Simulation summary

crystal	symmetry	system	theory	remark	result
SrLaAuSTe2	Cmcm	K substituting for Sr, 1 in 6	HSE	doubtful: it includes the strain energy of another functional's geometry	energy of substitution 2.45 eV
B2 GdAl(110) slab	Pm-3m, no. 221	7.6 Å film	r²SCAN	-	net magnetic moment μ 3.95 μ_B/atom
TiMo3Se6Te2	Imm2, no. 44	Br_Se defect (next to 3 Mo), 1 in 12	rVV10	-	energy of substitution 0.10 eV
Fe4Pt2Pd2Ni	-	(100)-oriented film, about 11 Å thick (on the ordered crystal's own axes)	GGA-PBEsol	-	workfunction 4.58 eV
CsBrF6	R-3m	I substituting for Br, 1 in 4	HSE	doubtful: it includes the strain energy of another functional's geometry	energy of substitution -3.83 eV
celestine (strontium sulfate)	-	-	r²SCAN	-	calculated widest gap in the density of states around EF 6.980 eV; calculated energy gap between occupied and unoccupied states 6.980 eV
Ti2Ru3Sb2	R3m, no. 160	Bi_Sb defect (11-fold site), 1 in 14	HSE	-	calculated widest gap in the density of states around EF 1.103 eV; calculated energy gap between occupied and unoccupied states 1.103 eV
Sc6In2N	Fm-3m	(111) surface, 5.1 Å film	HSE	doubtful: it includes the strain energy of another functional's geometry	surface energy γ 1.27 J/m2
AlIn3Se4	Cm	-	HSE06+D3(BJ)	-	calculated band gap 1.50 eV
molybdenum phosphide (MoP)	P3m1, no. 156	Ca_Mo defect, 1 in 18	HSE	-	D(E) averaged from about 0.4 eV below to about 0.4 eV above EF 0.326 states/eV per atom
BiSbAs2	Pm, no. 6	Si_As defect (next to 2 Bi and 4 Sb), 1 in 16	HSE	doubtful: it includes the strain energy of another functional's geometry	energy of substitution 0.82 eV
HfZr2NbN4	R3m, no. 160	-	MACE-MPA-0 (machine-learned potential)	-	volume 11.8 Å³ per atom
ScPd5Ag2	I4/mmm	(100) surface, 9.9 Å film	v2-sregTM	-	workfunction 4.61 eV
IrGeSe	P21, no. 4	-	HSE12s	-	calculated lowest direct bandgap 1.520 eV
In2Ga6N7Sb	Pm	neutral Li interstitial, 32-atom cell, from the pure elements	PET-MAD-S 1.6 (machine-learned potential)	-	E_f -0.26 eV
ScZrRu2(110) slab	Fm-3m, no. 225	6.8 Å film	WC	doubtful: it includes the strain energy of another functional's geometry	surface energy γ 2.40 J/m2
In5Ga2As3Sb4	Cm, no. 8	neutral Sb_In defect (site 5 of 5), 42-atom cell	r²SCAN+D3(BJ)-ATM	doubtful	M_tot per cell 0.449 μ_B; maximum local spin moment 0.111 μ_B
Sc5ZrRh6(010) slab	Cmmm, no. 65	20.2 Å film	HSE	-	workfunction 3.92 eV
HgZn2Te3	Cc, no. 9	-	GGA-PBEsol	-	volume 29.9 Å³ per atom
K2In2IBr5	P1, no. 1	-	r²SCAN	doubtful	effective mass of electrons 0.46 m_e
MgZn3O4(001) slab	C2/m, no. 12	11.1 Å film	r²SCAN	-	EA 3.97 eV
Ru2IrCo3	Amm2	-	r²SCAN	-	D(E) averaged from about 0.4 eV below to about 0.4 eV above EF 1.153 states/eV per atom; electron spin polarization in an energy window around EF 3.76 %; maximum local spin moment 1.892 μ_B
CoPd7	C2/m, no. 12	-	GGA-PBEsol	-	D(E) averaged from about 0.4 eV below to about 0.4 eV above EF 1.409 states/eV per atom; electron spin polarization in an energy window around EF -34.90 %; maximum local spin moment 2.164 μ_B
BaMg2S3(010) slab	Immm, no. 71	10.3 Å film	r²SCAN	-	surface energy γ 0.47 J/m2